| Crystal | Case | Theory | Remark | C_Q (e²qQ/h) of ²H [MHz] | Asymmetry ηQ of the quadrupole coupling tensor |
|---|---|---|---|---|---|
| a-InGaZnO4 (cooling rate 3 K/ps) | H atom (neighbours Zn at 1.65 Å (which has 3 O), Zn at 1.75 Å (5 O); nearest O at 2.69 and 2.70 Å) at an O vacancy holding two H (charge 0; as two H on metals; the missing O was bonded to 1 In, 1 Ga and 1 Zn; nearest metals Zn at 2.1 Å, In at 2.1 Å, Zn at 2.7 Å, Ga at 3.0 Å and Ga at 3.1 Å) | HSE06 on r2SCAN geometries | such values missed their lab check, which had only other elements; a learned potential made the glass | -0.042 | 0.76 |
| amorphous In-Ga-Zn-O (In:Ga:Zn = 2:3:1) | H atom (neighbours Ga at 1.53 Å (which has 3 O), Ga at 2.10 Å (5 O); nearest O at 2.30 and 2.45 Å) at an O vacancy holding one H (charge -1; as H on metal; the missing O was bonded to 1 In, 2 Ga and 1 Zn; nearest metals Zn at 1.5 Å, Ga at 1.8 Å, Ga at 2.1 Å, Zn at 2.6 Å and In at 3.6 Å) | LAK on r2SCAN geometries | such values missed their lab check, which had only other elements; a learned potential made the glass; metals trap two of the electrons, and in HSE06 such forms are almost never as stable as charge +1 | 0.093 | 0.23 |
| a-In-Zn-O (cation ratio In:Zn = 5:1) | H atom (neighbours In at 1.98 Å (which has 5 O), In at 2.02 Å (5 O); nearest O at 2.46 and 2.52 Å) at interstitial H (charge -1; as H on metal; nearest metals In at 2.0 Å, In at 2.0 Å, In at 2.7 Å, In at 3.1 Å and In at 3.2 Å) | r2SCAN | such values missed their lab check, which had only other elements; a learned potential made the glass; usually not the lowest form at this charge; includes a lasting rearrangement of the glass | 0.042 | 0.09 |
| a-Ga-Zn-O (cation ratio Ga:Zn = 2:1) | H atom (neighbours Zn at 1.58 Å (which has 2 O), Zn at 1.69 Å (3 O); nearest O at 2.47 and 2.68 Å) at interstitial H (charge -1; as H on metal; nearest metals Zn at 1.6 Å, Zn at 1.7 Å, Zn at 2.4 Å, Zn at 2.8 Å and Ga at 3.5 Å) | r2SCAN | such values missed their lab check, which had only other elements; a learned potential made the glass; usually not the lowest form at this charge; includes a lasting rearrangement of the glass | 0.066 | 0.53 |
| a-In-Zn-O (cation ratio In:Zn = 1:3) | H atom (of a hydroxyl; nearest O at 1.060 and 1.33 Å; its O has Zn at 1.95 Å (which has 4 O), In at 2.21 Å (6 O), In at 2.21 Å (5 O)) at interstitial H (charge -1; as a hydroxyl; nearest metals Zn at 2.2 Å, In at 2.4 Å, Zn at 2.5 Å, In at 2.6 Å and Zn at 2.6 Å) | HSE06 on r2SCAN geometries | such values missed their lab check, which had only other elements; a learned potential made the glass; it may ionize in a larger cell; metals trap two of the electrons, and in HSE06 such forms are almost never as stable as charge +1; includes a lasting rearrangement of the glass | 0.091 | 0.15 |
| amorphous In-Ga-Zn-O (In:Ga:Zn = 1:1:2) | H atom (of a hydroxyl; nearest O at 0.968 and 2.60 Å; its O has Ga at 1.91 Å (which has 4 O), Zn at 2.00 Å (4 O)) at interstitial H (charge +1; as a hydroxyl; nearest metals Ga at 2.4 Å, Zn at 2.5 Å, Ga at 3.2 Å, In at 3.3 Å and In at 3.6 Å) | HSE06 on r2SCAN geometries | such values missed their lab check, which had only other elements; a learned potential made the glass | 0.297 | 0.06 |
| amorphous In-Ga-Zn-O (In:Ga:Zn = 5:1:6) | H atom (neighbours Zn at 1.59 Å (which has 3 O), Zn at 1.68 Å (4 O); nearest O at 2.30 and 2.51 Å) at an O vacancy holding one H (charge -1; as H on metal; the missing O was bonded to 2 In and 2 Zn; nearest metals In at 1.6 Å, In at 1.9 Å, In at 2.5 Å, Zn at 2.5 Å and Zn at 2.8 Å) | r2SCAN | such values missed their lab check, which had only other elements; a learned potential made the glass; it may ionize in a larger cell; metals trap two of the electrons, and in HSE06 such forms are almost never as stable as charge +1; includes a lasting rearrangement of the glass | 0.070 | 0.41 |
| glassy In2O3 | H atom (neighbours In at 1.94 Å (which has 5 O), In at 2.03 Å (5 O); nearest O at 2.48 and 2.59 Å) at an O vacancy holding one H (charge +1; as H on metal; the missing O was bonded to 4 In; nearest metals In at 2.0 Å, In at 2.1 Å, In at 2.4 Å, In at 2.4 Å and In at 3.7 Å) | r2SCAN | such values missed their lab check, which had only other elements; a learned potential made the glass | 0.045 | 0.15 |
| a-Ga-Zn-O (cation ratio Ga:Zn = 1:1) | H atom (of a hydroxyl; nearest O at 1.035 and 1.46 Å; its O has Ga at 1.83 Å (which has 4 O), Zn at 2.00 Å (4 O)) at interstitial H (charge +1; as a hydroxyl; nearest metals Ga at 2.3 Å, Zn at 2.3 Å, Ga at 2.4 Å, Ga at 2.6 Å and Zn at 2.8 Å) | r2SCAN | such values missed their lab check, which had only other elements; a learned potential made the glass | 0.122 | 0.09 |
| amorphous In-Ga-Zn-O (In:Ga:Zn = 1:3:6) | H atom (neighbours Zn at 1.67 Å (which has 3 O), In at 1.91 Å (5 O); nearest O at 2.54 and 2.81 Å) at interstitial H (charge -1; as H on metal; nearest metals Zn at 1.7 Å, In at 1.9 Å, Zn at 2.8 Å, Zn at 2.9 Å and Zn at 3.2 Å) | r2SCAN | such values missed their lab check, which had only other elements; a learned potential made the glass; usually not the lowest form at this charge | 0.065 | 0.22 |
| amorphous In-Ga-Zn-O (In:Ga:Zn = 3:1:2) | H atom (of a hydroxyl; nearest O at 0.989 and 1.69 Å; its O has Ga at 1.91 Å (which has 5 O), Zn at 2.02 Å (4 O)) at interstitial H (charge -1; as a hydroxyl; nearest metals Zn at 2.3 Å, Ga at 2.4 Å, Zn at 2.7 Å, In at 2.8 Å and Ga at 2.8 Å) | r2SCAN | such values missed their lab check, which had only other elements; a learned potential made the glass; it may ionize in a larger cell; metals trap two of the electrons, and in HSE06 such forms are almost never as stable as charge +1; includes a lasting rearrangement of the glass | 0.220 | 0.03 |
| a-In-Ga-O (cation ratio In:Ga = 3:1) | H atom (of a hydroxyl; nearest O at 0.994 and 1.68 Å; its O has In at 2.18 Å (which has 6 O), In at 2.23 Å (6 O), In at 2.30 Å (5 O)) at interstitial H (charge -1; as a hydroxyl; nearest metals In at 2.7 Å, In at 2.7 Å, In at 2.7 Å, In at 2.8 Å and In at 2.9 Å) | LAK on r2SCAN geometries | such values missed their lab check, which had only other elements; a learned potential made the glass; it may ionize in a larger cell; metals trap two of the electrons, and in HSE06 such forms are almost never as stable as charge +1 | 0.202 | 0.04 |
| amorphous In-Ga-Zn-O (In:Ga:Zn = 2:1:1) | H atom (of a hydroxyl; nearest O at 0.978 and 2.07 Å; its O has Ga at 2.12 Å (which has 6 O), In at 2.18 Å (6 O), In at 2.33 Å (6 O)) at interstitial H (charge +1; as a hydroxyl; nearest metals In at 2.6 Å, In at 2.8 Å, Ga at 2.8 Å, In at 2.9 Å and Ga at 3.1 Å) | LAK on r2SCAN geometries | such values missed their lab check, which had only other elements; a learned potential made the glass | 0.262 | 0.06 |
| amorphous In-Ga-Zn-O (In:Ga:Zn = 3:1:1) | H atom (of a hydroxyl; nearest O at 1.005 and 1.50 Å; its O has Zn at 2.14 Å (which has 4 O), In at 2.16 Å (6 O), In at 2.22 Å (6 O)) at interstitial H (charge -1; as a hydroxyl; nearest metals Zn at 2.5 Å, Ga at 2.5 Å, Zn at 2.5 Å, In at 2.6 Å and In at 2.8 Å) | HSE06 on r2SCAN geometries | such values missed their lab check, which had only other elements; a learned potential made the glass; it may ionize in a larger cell; metals trap two of the electrons, and in HSE06 such forms are almost never as stable as charge +1; includes a lasting rearrangement of the glass | 0.178 | 0.06 |
| a-In-Zn-O (cation ratio In:Zn = 1:1) | H atom (of a hydroxyl; nearest O at 0.990 and 1.66 Å; its O has Zn at 2.02 Å (which has 4 O), In at 2.21 Å (6 O), Zn at 2.27 Å (5 O)) at interstitial H (charge +1; as a hydroxyl; nearest metals Zn at 2.4 Å, In at 2.5 Å, Zn at 2.6 Å, In at 2.6 Å and In at 2.7 Å) | r2SCAN | such values missed their lab check, which had only other elements; a learned potential made the glass | 0.214 | 0.08 |
| amorphous In-Ga-Zn-O (In:Ga:Zn = 1:3:2) | H atom (of a hydroxyl; nearest O at 0.984 and 1.89 Å; its O has Zn at 1.97 Å (which has 4 O), In at 2.11 Å (6 O)) at interstitial H (charge +1; as a hydroxyl; nearest metals Zn at 2.5 Å, In at 2.7 Å, Zn at 2.8 Å, Ga at 3.0 Å and Zn at 3.0 Å) | r2SCAN | such values missed their lab check, which had only other elements; a learned potential made the glass | 0.237 | 0.07 |
| amorphous In-Ga-Zn-O (In:Ga:Zn = 10:1:1) | H atom (of a hydroxyl; nearest O at 0.985 and 1.95 Å; its O has Zn at 2.08 Å (which has 4 O), In at 2.18 Å (5 O), In at 2.35 Å (6 O)) at interstitial H (charge +1; as a hydroxyl; nearest metals In at 2.5 Å, In at 2.7 Å, Zn at 2.7 Å, In at 2.9 Å and In at 3.1 Å) | r2SCAN | such values missed their lab check, which had only other elements; a learned potential made the glass | 0.239 | 0.04 |
| amorphous In-Ga-Zn oxide (In:Ga:Zn = 4:1:1) | H atom (neighbours Zn at 1.65 Å (which has 3 O), Ga at 1.74 Å (4 O); nearest O at 2.40 and 2.57 Å) at interstitial H (charge -1; as H on metal; nearest metals Zn at 1.7 Å, Ga at 1.7 Å, Zn at 2.3 Å, Zn at 2.7 Å and Ga at 3.1 Å) | r2SCAN | such values missed their lab check, which had only other elements; a learned potential made the glass; usually not the lowest form at this charge | 0.055 | 0.66 |
| amorphous Ga-Zn oxide (Ga:Zn = 1:5) | H atom (neighbours Zn at 1.62 Å (which has 3 O), Zn at 1.75 Å (3 O), Zn at 2.23 Å (4 O); nearest O at 2.64 and 2.73 Å) at interstitial H (charge -1; as H on metal; nearest metals Zn at 1.6 Å, Zn at 1.7 Å, Zn at 2.2 Å, Zn at 2.8 Å and Zn at 3.2 Å) | r2SCAN | such values missed their lab check, which had only other elements; a learned potential made the glass; usually not the lowest form at this charge; includes a lasting rearrangement of the glass | 0.072 | 0.32 |
| amorphous In-Ga-Zn-O (In:Ga:Zn = 4:2:3) | H atom (neighbours In at 1.80 Å (which has 5 O), In at 2.25 Å (5 O); nearest O at 2.46 and 2.77 Å) at an O vacancy holding two H (charge +2; as one H on metal and a hydroxyl; the missing O was bonded to 3 In; nearest metals In at 2.1 Å, In at 2.5 Å, Zn at 2.8 Å, In at 2.9 Å and Zn at 3.4 Å) | HSE06 on r2SCAN geometries | such values missed their lab check, which had only other elements; a learned potential made the glass | 0.055 | 0.11 |
| amorphous In-Ga oxide (In:Ga = 1:1) | H atom (of a hydroxyl; nearest O at 1.001 and 1.61 Å; its O has Ga at 1.98 Å (which has 5 O), Ga at 2.04 Å (5 O), In at 2.44 Å (5 O)) at interstitial H (charge -1; as a hydroxyl; nearest metals Ga at 2.4 Å, Ga at 2.5 Å, Ga at 2.5 Å, Ga at 2.8 Å and In at 2.9 Å) | HSE06 on r2SCAN geometries | such values missed their lab check, which had only other elements; a learned potential made the glass; it may ionize in a larger cell; metals trap two of the electrons, and in HSE06 such forms are almost never as stable as charge +1; includes a lasting rearrangement of the glass | 0.187 | 0.04 |
| amorphous In-Ga-Zn-O (In:Ga:Zn = 1:1:4) | H atom (neighbours Zn at 1.63 Å (which has 3 O), Zn at 1.98 Å (4 O); nearest O at 2.72 and 2.72 Å) at interstitial H (charge -1; as H on metal; nearest metals Zn at 1.6 Å, Zn at 2.0 Å, Zn at 2.5 Å, Zn at 2.7 Å and Zn at 3.1 Å) | r2SCAN | such values missed their lab check, which had only other elements; a learned potential made the glass; usually not the lowest form at this charge | 0.053 | 0.30 |
| amorphous In-Ga-Zn oxide (In:Ga:Zn = 2:2:1) | H atom (of a hydroxyl; nearest O at 0.992 and 1.74 Å; its O has Ga at 2.06 Å (which has 5 O), Zn at 2.09 Å (5 O), Zn at 2.10 Å (4 O)) at interstitial H (charge -1; as a hydroxyl; nearest metals Zn at 2.5 Å, Ga at 2.5 Å, In at 2.8 Å, Zn at 2.8 Å and In at 3.0 Å) | LAK on r2SCAN geometries | such values missed their lab check, which had only other elements; a learned potential made the glass; metals trap two of the electrons, and in HSE06 such forms are almost never as stable as charge +1 | 0.216 | 0.05 |
| amorphous In-Ga-Zn-O (In:Ga:Zn = 1:2:1) | H atom (neighbours In at 1.81 Å (which has 4 O); nearest O at 2.55 and 2.66 Å) at an O vacancy holding one H (charge +1; as H on metal; the missing O was bonded to 3 In and 1 Ga; nearest metals In at 1.9 Å, In at 2.5 Å, In at 2.6 Å, Ga at 2.7 Å and Zn at 3.0 Å) | r2SCAN | such values missed their lab check, which had only other elements; a learned potential made the glass; includes a lasting rearrangement of the glass | 0.054 | 0.11 |
| a-In-Zn-O (cation ratio In:Zn = 2:1) | H atom (neighbours Zn at 1.72 Å (which has 4 O), In at 1.86 Å (4 O); nearest O at 2.73 and 2.84 Å) at an O vacancy holding two H (charge +2; as one H on metal and a hydroxyl; the missing O was bonded to 2 In and 2 Zn; nearest metals In at 2.0 Å, Zn at 2.1 Å, In at 2.7 Å, Zn at 3.3 Å and Zn at 3.4 Å) | HSE06 on r2SCAN geometries | such values missed their lab check, which had only other elements; a learned potential made the glass | 0.069 | 0.14 |
| glassy Ga2O3 | H atom (of a hydroxyl; nearest O at 0.981 and 1.85 Å; its O has Ga at 1.92 Å (which has 4 O), Ga at 2.06 Å (5 O)) at interstitial H (charge -1; as a hydroxyl; nearest metals Ga at 2.4 Å, Ga at 2.5 Å, Ga at 2.5 Å, Ga at 2.6 Å and Ga at 2.9 Å) | LAK on r2SCAN geometries | such values missed their lab check, which had only other elements; a learned potential made the glass; metals trap two of the electrons, and in HSE06 such forms are almost never as stable as charge +1 | 0.239 | 0.05 |